Calculated properties

formula & symmetry & functional & birefringence & refractive index \\
\hline
Tl3InBrCl3 & R3m & r²SCAN, of the electrons alone & 0.002 & 2.366 \\
Ba$_{3}$AsN & P6$_{3}$/m & r²SCAN, of the electrons alone & 0.100 & 2.957 \\